Computed values

Compound & Space group & Functional & Result \\
\hline
Rb2CdPH & P21/m & r2SCAN+rVV10 & mean Bader effective charge Q_B of Rb 0.75 e; mean Bader effective charge Q_B of Cd 0.37 e; mean Bader effective charge Q_B of P -1.32 e; mean Bader effective charge Q_B of H -0.56 e \\
Al2MoF9 & P-3m1 & r2SCAN+U & mean Bader effective charge Q_B of Al 2.66 e; mean Bader effective charge Q_B of Mo 2.27 e; mean Bader effective charge Q_B of F -0.84 e \\
Ni3Pt4In & Pmma & r2SCAN & mean Bader effective charge Q_B of Ni 0.41 e; mean Bader effective charge Q_B of Pt -0.56 e; mean Bader effective charge Q_B of In 1.00 e \\
KHSeO3 & P-1 & r2SCAN & mean Bader effective charge Q_B of K 0.88 e; mean Bader effective charge Q_B of H 0.63 e; mean Bader effective charge Q_B of Se 2.00 e; mean Bader effective charge Q_B of O -1.17 e \\
C7H3F3O2 & P21/c & r2SCAN+rVV10 & mean Bader effective charge Q_B of C 0.51 e; mean Bader effective charge Q_B of H 0.31 e; mean Bader effective charge Q_B of O -1.24 e; mean Bader effective charge Q_B of F -0.67 e \\
NaBeVO4 & I-4 & r2SCAN & mean Bader effective charge Q_B of Na 0.90 e; mean Bader effective charge Q_B of Be 1.76 e; mean Bader effective charge Q_B of V 2.30 e; mean Bader effective charge Q_B of O -1.24 e \\
ScPSe2S2 & P-1 & r2SCAN+rVV10 & mean Bader effective charge Q_B of Sc 1.83 e; mean Bader effective charge Q_B of P 1.07 e; mean Bader effective charge Q_B of Se -0.59 e; mean Bader effective charge Q_B of S -0.86 e \\
Yb7Al5Ge8 & C2/m & r2SCAN & mean Bader effective charge Q_B of Yb 1.35 e; mean Bader effective charge Q_B of Al 1.18 e; mean Bader effective charge Q_B of Ge -1.91 e \\
Ca2HgAs2 & Cmc21 & r2SCAN+rVV10 & mean Bader effective charge Q_B of Ca 1.43 e; mean Bader effective charge Q_B of Hg -0.24 e; mean Bader effective charge Q_B of As -1.31 e \\
CsCu2Br2Cl & Cmcm & r2SCAN+rVV10 & mean Bader effective charge Q_B of Cs 0.85 e; mean Bader effective charge Q_B of Cu 0.53 e; mean Bader effective charge Q_B of Br -0.64 e; mean Bader effective charge Q_B of Cl -0.64 e \\
ZrTi4Co & C2/m & r2SCAN & mean Bader effective charge Q_B of Zr 0.78 e; mean Bader effective charge Q_B of Ti 0.33 e; mean Bader effective charge Q_B of Co -2.10 e \\
Ba3BiRuIrO9 & Cc & r2SCAN & mean Bader effective charge Q_B of Ba 1.62 e; mean Bader effective charge Q_B of Bi 2.01 e; mean Bader effective charge Q_B of Ru 1.96 e; mean Bader effective charge Q_B of Ir 1.70 e; mean Bader effective charge Q_B of O -1.17 e \\
C10H10N4OS & P-1 & r2SCAN+rVV10 & mean Bader effective charge Q_B of C 0.28 e; mean Bader effective charge Q_B of H 0.18 e; mean Bader effective charge Q_B of O -1.22 e; mean Bader effective charge Q_B of N -0.84 e; mean Bader effective charge Q_B of S -0.01 e \\
La(H2PO2)3·H2O & P-1 & r2SCAN+rVV10 & mean Bader effective charge Q_B of La 2.36 e; mean Bader effective charge Q_B of H -0.27 e; mean Bader effective charge Q_B of P 3.44 e; mean Bader effective charge Q_B of O -1.50 e \\
Rb4ZrS4 & P42/nmc & r2SCAN+rVV10 & mean Bader effective charge Q_B of Rb 0.81 e; mean Bader effective charge Q_B of Zr 2.03 e; mean Bader effective charge Q_B of S -1.32 e \\
Cs3BaGe2Br9 & P-3m1 & r2SCAN+rVV10 & mean Bader effective charge Q_B of Cs 0.88 e; mean Bader effective charge Q_B of Ba 1.51 e; mean Bader effective charge Q_B of Ge 1.02 e; mean Bader effective charge Q_B of Br -0.69 e \\